DFT results

Q: What does DFT-HSE06 give for a complex of Si incorporated on the Hf sublattice and Ti incorporated on the Hf sublattice in polar orthorhombic HfO2 (Pca2_1, no. 29) (charge -3, spin 3/2, about C1 symmetry, nucleus: O with 3 Hf at 2.07 to 2.18 Å, 4.56 Å from the atom with the most spin) (remark: a state with opposed spins is lower; the ground state is unsure; the electron may be partly the host's own)?
A: The Fermi contact hyperfine coupling a_iso of ¹⁷O is -7.83 MHz, the ¹⁷O dipolar hyperfine coupling T (A∥ = a_iso + 2T) is -1.07 MHz, the ¹⁷O quadrupole coupling constant is 1.70 MHz, the quadrupole asymmetry parameter is 0.84, the local spin population from Voronoi analysis is 0.033 electrons and the net s-electron spin within the atom's projector augmented-wave sphere is 0.003 electrons.